We ran ωB97M-V//r2SCAN+rVV10 on the etch step (*N)SiF3 + H2O(g) → *NH + SiF3(OH)(g) (H2O breaking the last Si-N back bond; once the site has reacted with 2 HF; the site also has a dative bond) on NH₂/NH-terminated β-Si₃N₄(0001) (6.0 and 6.0 nm⁻², respectively) (A = 1.50 nm² per surface cell) (remark: r2SCAN+rVV10 missed its lab check on barriers; the reference surface relaxed to a lower form) and found that its E(TS) − E(adsorbed state) is 1.21 eV, its transition state energy with respect to the separated reactants is 0.68 eV and its reverse reaction barrier with the products still adsorbed is 1.67 eV. We ran HSE06-D3(BJ)//r2SCAN+rVV10 with a ωB97M-V cluster correction on the etch step (*O)3SiF + CHF3(g) → (*O)2SiF2 + *OCHF2 (CHF3 breaking the Si-O back bond) on fluorine-covered α-cristobalite SiO₂(101) at 4.9 F atoms/nm² (1.63 nm² slab model) (remark: r2SCAN+rVV10 missed its lab check on barriers) and found that its E_act (adsorbed reactants → TS) is 2.95 eV, its TS energy relative to isolated reactants is 2.75 eV, its reverse activation barrier is 2.18 eV and its overall activation energy (maximum energy increase from any state to any subsequent state) is 2.95 eV. We ran r2SCAN+rVV10 on the reaction GeH3* → GeH2* + H* (decomposition of an adsorbed fragment; the group's H moves to a surface Si atom that is bonded to its site, and its Ge atom bonds to a surface Si atom that is bonded to its site) at neighbouring atoms of two dimers in one row (Si-GeH3 and Si-H) on otherwise clean silicon (001)-(2×1) surface (lateral cell area of 2.36 nm²) (remark: this method missed its lab check on barriers; a state with two lone dangling bonds may have a lower, spin-polarized form; the path was followed in a higher electronic state) and found that its ΔE‡ is 0.48 eV and its barrier for the reverse reaction is 0.79 eV. When the ligand transfer F* + SiHCl(CH3)2 → Cl* + SiHF(CH3)2, which hands Cl to a top Mg atom (originally bonded to 5 F) on MgF₂ surface with (110) orientation (A = 1.58 nm² per surface cell) is calculated with HSE06-D3(BJ)//r2SCAN+rVV10 (remark: r2SCAN+rVV10 missed its lab check on barriers), the E(TS) − E(adsorbed state) is 0.89 eV, the transition state energy with respect to the separated reactants is -0.18 eV and the reverse reaction barrier with the products still adsorbed is 0.47 eV. When the reaction O-H* + Ru(EtCp)(NC4H4) → O-Ru(NC4H4)* + EtCpH (Ru(EtCp)(NC4H4) = (ethylcyclopentadienyl)(pyrrolyl)ruthenium) on a-Al₂O₃ with a surface OH coverage of 7.2 per nm² (slab cell with a surface area of 1.11 nm²) is calculated with optB88-vdW//r2SCAN+rVV10 (remark: r2SCAN+rVV10 missed its lab check on barriers; a lower path may exist; one patch of a glass that a learned potential made; the slab has a lower form), the surface reaction barrier starting from the adsorbed state is 2.51 eV and the ETS relative to the separated reactants is 0.33 eV. We ran r2SCAN+rVV10 on the reaction Mo(NMe2)4 → C8H23MoN4* + H* (by C-H scission; Mo(NMe2)4 = tetrakis(dimethylamido)molybdenum) on pristine Cu(111) (slab cell with a surface area of 0.88 nm²) (remark: this method missed its lab check on barriers; crowded by its periodic images) and found that its surface reaction barrier starting from the adsorbed state is 0.77 eV and its ETS relative to the separated reactants is -1.07 eV. We ran r2SCAN+rVV10 on the reaction O-H* + SiMe3(NMe2) → O-SiMe3* + HNMe2 (SiMe3(NMe2) = (dimethylamino)trimethylsilane) on surface-hydroxylated (1̄11)-oriented monoclinic HfO₂ carrying 2.3 terminally bound and 2.3 bridged OH per nm² (slab cell with a surface area of 1.31 nm²) (remark: this method missed its lab check on barriers; the adsorbed and transition states count from slightly different forms of the surface; the reference surface relaxed to a lower form) and found that its surface reaction barrier starting from the adsorbed state is 0.81 eV. When the reaction NH3(g) → NH2* + H* (dissociative adsorption; NH2 goes to the Ga atom and H to the N atom) at two bonded surface atoms (bare Ga and bare N) on clean Al0.25Ga0.75N(10-10) (1.29 nm² cell) is calculated with HSE06-D3(BJ)//r2SCAN+rVV10 (remark: r2SCAN+rVV10 missed its lab check on barriers; one random arrangement of the alloy; the adsorbed state is at another site), the barrier height referenced to the adsorbed state is 1.17 eV. We ran ωB97M-V//r2SCAN+rVV10 on the etch step (*Ge)2(*SiH)GeF + HF(g) + H2O(g) → (*Ge)2GeF2 + *SiH2 + H2O(g) (HF breaking the Ge-Si dimer bond, with H2O as the proton's relay) on Si₀.₅Ge₀.₅(100)-(2×1), with one H on each dimer atom (A = 1.22 nm² per surface cell) (remark: r2SCAN+rVV10 missed its lab check on barriers; one random arrangement of the alloy) and found that its E(TS) − E(adsorbed state) is 1.67 eV, its transition state energy with respect to the separated reactants is 0.75 eV and its reverse reaction barrier with the products still adsorbed is 1.92 eV. When the reaction BuSH → C4H9* + S* + H* (in which further bonds part too; BuSH = butanethiol) on pristine W(110) (slab cell with a surface area of 1.13 nm²) is calculated with RPBE//r2SCAN+rVV10 (remark: r2SCAN+rVV10 missed its lab check on barriers; a lower path may exist), the surface reaction barrier starting from the adsorbed state is 1.07 eV and the ETS relative to the separated reactants is 0.31 eV.